Calculations on SrCaS2 (P4/mmm) with HSEsol yield a heat of formation of -2.34 eV/atom. With r2SCAN meta-GGA, we obtain for triclinic Fe2Ga2TiN5 (P1) a heat of formation of -0.59 eV/atom. In the lab, MnAl2O4 (Fd-3m) shows a formation enthalpy of -2100.4 kJ/mol (cubic, 298 K). With DFT (PBE), we obtain for MnAl2O4 spinel a heat of formation of -2.53 eV/atom. Calculations on tetragonal KZnMoF6 (P4/nmm) with r2SCAN meta-GGA yield a heat of formation of -2.68 eV/atom. With r2SCAN meta-GGA, we obtain for orthorhombic Ni2MnGe (Pmma) a heat of formation of -0.30 eV/atom. With r2SCAN meta-GGA, we obtain for tetragonal Ag2CaO2 (I4_1/amd) a heat of formation of -1.27 eV/atom. With r2SCAN+rVV10, we obtain for tetragonal RhPtAg2Zn4 (P4/mmm) a heat of formation of -0.32 eV/atom. With r2SCAN meta-GGA, we obtain for hexagonal YbMgGa (P-62m) a heat of formation of -0.46 eV/atom. Calculations on cubic LiTl2LuF6 (Fm-3m) with HSE06 hybrid DFT yield a heat of formation of -2.99 eV/atom. Calculations on orthorhombic AgGaSeS (I2_12_12_1) with DFT (PBE) yield a heat of formation of -0.48 eV/atom. With r2SCAN+rVV10, we obtain for cubic Cs2CoPdF6 (Fm-3m) a heat of formation of -2.40 eV/atom. Calculations on triclinic PbBi2CuO5 (P-1) with r2SCAN meta-GGA yield a heat of formation of -1.13 eV/atom.